DFT results

## zircon-type hafnium(IV) silicate, boron substituting for silicon adjacent to nitrogen substituting for oxygen (B<sub>Si</sub>–N<sub>O</sub>), in its lowest form at each charge
DFT-HSE06 results
remark: the pair may not be bound; not checked against measurements
lowest eigenvalue of the elastic dipole tensor in charge state -2, with the Fermi level at the VBM (positive for lattice expansion): -3.9 eV
middle eigenvalue of the elastic dipole tensor, charge state -2, E<sub>F</sub> at the valence band maximum (positive for lattice expansion): -2.8 eV
maximum eigenvalue of the elastic dipole tensor P<sub>ij</sub> for q = -2 and E<sub>F</sub> = E<sub>VBM</sub> (positive = expansive): -1.6 eV